Computed values

We ran optB88-vdW//r2SCAN+rVV10 on the reaction Ru(tmm)(CO)3 → C7H5O3Ru* + H* (by C-H scission; Ru(tmm)(CO)3 = tricarbonyl(trimethylenemethane)ruthenium) at a full inhibitor layer of acetone (bound by acetone → C3H5O* + ½ H2; 4.4 per nm²) on clean (0001) facet of Ru (in-plane cell area 1.57 nm²) (remark: not checked against measurements; an unconfirmed saddle; the inhibitors move aside, over an unknown barrier) and found that its transition-state energy (relative to the separated reactants) is 0.65 eV, its activation barrier (from the adsorbed state) is 1.50 eV and its shift of the transition-state energy by the inhibitor (inhibited less uninhibited surface, each at its best site) is 3.38 eV.

We ran rev-vdW-DF2//r2SCAN+rVV10 on the reaction Mo(CO)6 → Mo(CO)5* + CO* at a full inhibitor layer of CF3COOH (bound by CF3COOH → C2O2F3* + ½ H2; 5.6 per nm²) on TiN (100), bare (in-plane cell area 1.78 nm²) (remark: not checked against measurements; a surface atom is drawn up, over an unknown barrier; from a constrained structure, not a true saddle) and found that its transition-state energy (relative to the separated reactants) is 4.76 eV, its activation barrier (from the adsorbed state) is 5.01 eV and its shift of the transition-state energy by the inhibitor (inhibited less uninhibited surface, each at its best site) is 5.33 eV.

When the reaction O-H* + HfCp(OMe)3 → O-Hf(C5H5)(OMe)2* + MeOH (HfCp(OMe)3 = (cyclopentadienyl)trimethoxohafnium) at a full inhibitor layer of butanethiol (bound by BuSH + OH* → C4H9S* + H2O; 3.3 per nm²), less one molecule per cell, on a-HfO₂ with an OH site density of 6.7 sites/nm² (in-plane cell area 1.19 nm²) is calculated with ωB97M-V//r2SCAN+rVV10 (remark: not checked against measurements; one patch of a glass that a learned potential made), the transition-state energy (relative to the separated reactants) is -0.99 eV, the activation barrier (from the adsorbed state) is 0.74 eV, the shift of the transition-state energy by the inhibitor (inhibited less uninhibited surface, each at its best site) is 1.06 eV, the reaction energy (from the separated reactants to the adsorbed products) is -1.38 eV and the reaction energy (from the separated reactants to the separated products) is -0.80 eV.

We ran r2SCAN+rVV10 on the reaction AlEt3 → AlEt2* + Et* (AlEt3 = triethylaluminium) at a full inhibitor layer of aniline (bound by aniline → C6H6N* + ½ H2; 5.4 per nm²) on bare Cu(111) (1.48 nm² cell) (remark: not checked against measurements; a structure isn't fully relaxed; a surface atom is drawn up, over an unknown barrier; an inhibitor lifts off the surface, over an unknown barrier; from a constrained structure, not a true saddle; includes a rearrangement of the surface; the inhibitors move aside, over an unknown barrier) and found that its transition-state energy (relative to the separated reactants) is 3.94 eV, its activation barrier (from the adsorbed state) is 4.49 eV and its shift of the transition-state energy by the inhibitor (inhibited less uninhibited surface, each at its best site) is 5.25 eV.

When the reaction MoCl5 → MoCl5* (between the inhibitors) at a full inhibitor layer of 1-octanethiol (bound by OctSH → C8H17S* + ½ H2; 6.1 per nm²), less one molecule per cell, on clean (110) facet of W (in-plane cell area 1.48 nm²) is calculated with rev-vdW-DF2//r2SCAN+rVV10 (remark: not checked against measurements; the inhibitors move aside, over an unknown barrier; the top may be a constrained point on the way into the layer), the transition-state energy (relative to the separated reactants) is -0.19 eV.

When the reaction O-H* + RuCpEt(CO)2 → O-Ru(C5H5)(CO)2* + C2H6 (RuCpEt(CO)2 = dicarbonyl(cyclopentadienyl)(ethyl)ruthenium) at a full inhibitor layer of acetic acid (bound by AcOH + OH* → C2H3O2* + H2O; 3.4 per nm²), less one molecule per cell, on amorphous SiO2 with 4.1 OH per nm² (1.45 nm² cell) is calculated with ωB97M-V//r2SCAN+rVV10 (remark: not checked against measurements; one patch of a glass that a learned potential made; the slab has a lower form), the transition-state energy (relative to the separated reactants) is 0.87 eV, the activation barrier (from the adsorbed state) is 1.67 eV, the shift of the transition-state energy by the inhibitor (inhibited less uninhibited surface, each at its best site) is 0.81 eV, the reaction energy (from the separated reactants to the adsorbed products) is -0.88 eV and the reaction energy (from the separated reactants to the separated products) is -0.53 eV.